DFT results

- As2Ga3P (P-3m1), on the lattice of In3PAs2: GFN1-xTB (tight binding) elastic modulus C44 31.13 GPa, Poisson's ratio (Hill) 0.320, isotropic aggregate V_P 4.349 km/s, v_t (polycrystal) 2.238 km/s, Debye temperature (elastic) 277.2 K
- ordered Cu2ZrTe2.5S0.5 (Cm): LAK calculated bandgap 0.3 eV
- NaMgBiI6 (P312): HSE06 calculated E_g^dir 3.471 eV
- MoAl5 (R-3c): AM05 (remark: doubtful: it includes the strain energy of another functional's geometry) formation enthalpy -0.2 eV per atom